1. gas-phase reaction AlH2(OtBu) → AlH2 + OtBu: CCSD(T)//PBE0-D3(BJ) (remark: not checked against measurements) bond dissociation enthalpy, ΔH_298 494.7 kJ mol⁻¹
2. the reaction CH2C(O)O* + O* → CHC(O)O* + OH* on Mo(110): harmonic transition-state theory on optB88-vdW//rev-vdW-DF2 (remark: the same calculation in rev-vdW-DF2 missed its lab check on barriers) log10 of the forward rate constant in s⁻¹ at 200 °C, per site at unit coverages -4.1, log10 of the forward rate constant in s⁻¹ at 300 °C, per site at unit coverages -1.1, log10 of the forward rate constant in s⁻¹ at 400 °C, per site at unit coverages 1.0, log10 of the reverse rate coefficient in s⁻¹ per surface site at 300 °C, for unit coverages of the reacting species 8.4
3. diamond cubic Si (Fd-3m), Se on Si's site: HSE06 double donor level (+2/+1) above E_v 0.49 eV, double donor level (+2/+1) below E_c 0.65 eV, donor level (+1/0) above E_v 0.86 eV, donor level (+1/0) below E_c 0.29 eV [experimental value: Si (Fd-3m): defect level below the conduction band 306.7 meV (for Se, double donor, neutral centre (0/+), isolated, ground state 1s(A1)), defect level below the conduction band 0.3 eV (for Se, double donor, D0 to D+, DLTS), defect level below the conduction band 306.7 meV (for Se, donor, optical ionisation energy)]
4. the reaction AlCl* + H* → Al* + HCl* on Al/Ni-terminated NiAl(110): RPBE//rev-vdW-DF2 (remark: this method puts whole depositions too far uphill) reaction energy E_rxn, non-interacting separate adsorbates 2.19 eV
5. pristine AlN (101̄0) facet, surface Al atom (bonded to 3 N, and to Cl of the adsorbate; level with the adsorbate-free surface's top heavy atom; one of 2 alike) beside intact adsorbed AlCl3, coverage 1.08 per nm²: r2SCAN on r2SCAN+rVV10 geometries (remark: at best metastable, as a reacted form is lower) net Bader charge of the aluminum atom in the ground state 2.39 e, q_Bader(Al) with the core hole (hole charge included) 2.61 e
6. cuprite cuprous oxide, Ru in an interstitial position: r2SCAN with HSE06 band edges (remark: a lower state may be missing; a further charge may be stable) lower end of the stable charge-state range -1 e
7. diffusion of the Si self-interstitial along the coherent interface of C54 TiSi2(001) with O-terminated α-quartz SiO2(0001), matched at 1:1 surface cells, rotated by 0.1°, SiO2 strained by -2.9% and -3.4%, with a the shortest axis and c the longest: RPBE (remark: the same calculation in r2SCAN missed its lab check; an idealized interface; metastable, as the host can rebuild around the defect) segregation energy of the defect from the TiSi₂ lattice interior (negative = trapped at the boundary) -1.41 eV
8. Al(C₂H₅)₂Cl adsorbed on the Al/Ir-terminated IrAl(110) surface: optB88-vdW//rev-vdW-DF2 (remark: the same calculation in rev-vdW-DF2 missed its lab check) energy of adsorption (negative = exothermic) -2.08 eV, formation energy relative to Al(s), CH₄(g), HCl(g) and H₂(g) -0.58 eV
9. pristine Co(0001), reacted GeH4 (split into GeH (on Co) and 3 × H (on Co)), coverage 1.19 per nm²: r2SCAN on r2SCAN+rVV10 geometries (remark: other products may be lower) work function Φ of the adsorbate/substrate system 4.56 eV
10. reactant complex for gas-phase oxidative addition of SiH₂Cl₂ to Ru(C₆H₆) to give Ru(SiH₂Cl)(C₆H₆)Cl, triplet: ωB97X-V Hirshfeld group charge Q of the atoms originating from the first reactant 0.01 e, excess of spin-up over spin-down electrons on the first reactant's atoms 2.00
11. wurtzite zinc oxide (P6₃mc), oxygen divacancy, charge +1, spin 1/2, about C1 symmetry, nucleus: Zn with 3 O at 1.93 to 1.94 Å, 3.35 Å from the atom with the most spin: PBEsol on HSE06 geometries (remark: this charge is never the stable one; the isotropic part lacks core polarization) ⁶⁷Zn Fermi contact parameter a 68.6 MHz, ⁶⁷Zn anisotropic hyperfine constant b (A∥ = a + 2b) 4.74 MHz
12. β′-AgZn (Pm-3m): PBEsol + Boltzmann transport (remark: the same calculation in r2SCAN missed its lab check) resistivity due to electron-phonon scattering at 295 K 5.23 μΩ·cm, resistivity due to electron-phonon scattering at 373 K 6.66 μΩ·cm, resistivity due to electron-phonon scattering at 673 K 12.1 μΩ·cm
13. 4H-silicon carbide, Ag incorporated on the Si sublattice, on the 2b site with 4 C neighbours at a mean 1.89 Å, with the pure elements as reservoirs: rev-vdW-DF2 with HSE06 band edges (remark: not converged with the cell's size; not checked against measurements) midgap formation energy 6.62 eV, defect charge state q (E_F at midgap) -1 e
14. gaseous Co(NH2)(chd), name: amido(1,3-cyclohexadiene)cobalt: binary-encounter-Bethe (BEB) theory on Hartree-Fock orbitals with an ωB97M-V threshold (remark: not checked against measurements; its ionization threshold is unsure; Hartree-Fock's electronic state may differ from DFT's; a ground state's spin is unsure) maximum total electron ionization cross section σ_max 18.8 Å², electron energy E_max at peak ionization cross section 80 eV
15. the gas-phase dissociative electron attachment e⁻ + SnH3(SMe) → SnH2(SMe)⁻ + H: B2GP-PLYP-D3(BJ)//ωB97X-D3(BJ) (remark: not checked against measurements) 0 K thermochemical limit for the reaction 0.78 eV
16. the gas-phase reaction WCl5 + Si(NH2)4 → W(NHSi(NH2)3)Cl4 + HCl, second reactant: a molecular model of an amino group; surface modeled: silicon nitride: transition-state theory with Eckart tunneling on PBE0-D3(BJ)//ωB97X-D3(BJ) (ωB97X-V for some structures) (remark: not checked against measurements; another of the model's groups binds in the highest saddle, which may lie too low; a far lower saddle may exist; overstated, as the saddle lies below the reactants; strong spin-orbit coupling is left out) log10 k at 100 °C (high-pressure limit, k in cm³ molecule⁻¹ s⁻¹) -12.9, log10 k at 200 °C (high-pressure limit, k in cm³ molecule⁻¹ s⁻¹) -13.6, log10 k at 300 °C (high-pressure limit, k in cm³ molecule⁻¹ s⁻¹) -14.0, log10 k at 400 °C (high-pressure limit, k in cm³ molecule⁻¹ s⁻¹) -14.2